DFT results

Task: estimate the DFT-r2SCAN result for GaSrPO (space group No. 186).
Answer: C11 144 GPa, C12 51.3 GPa, C13 42.0 GPa, C33 107 GPa and C44 39.7 GPa

Task: estimate the r2SCAN+rVV10 result for C14H16N2O2S4 (space group P21/c).
Answer: m_e* 6.10 mₑ

Q: What does r2SCAN+rVV10 give for La8PtP3Te4 (space group R-3m)?
A: The density of electronic states at ε_F is 0.43 per eV per atom.

Q: What does DFT-r2SCAN give for Cu3Pt2Fe2 (space group No. 12)?
A: The E_f is -0.15 eV atom⁻¹.

Task: estimate the DFT-r2SCAN result for Zr2HfN3 (space group No. 71).
Answer: C44 128 GPa, C55 228 GPa and C66 130 GPa

Q: What does r2SCAN+rVV10 give for C14H23NO2 (space group No. 2)?
A: The hull distance is 92 meV per atom, the atomisation energy per atom is 4.54 eV atom⁻¹ and the ρ is 1.37 g/cm3.

Task: estimate the DFT-r2SCAN result for GaRhRuTa (space group No. 119).
Answer: absolute value of the nuclear quadrupole coupling constant of gallium 3.66 MHz and frequency of the uppermost Ga NQR line 1.83 MHz

Task: estimate the r2SCAN+U+rVV10 result for MnSrCs2Br6 (space group No. 164).
Answer: hull distance 45 meV per atom and ρ 4.04 g/cm3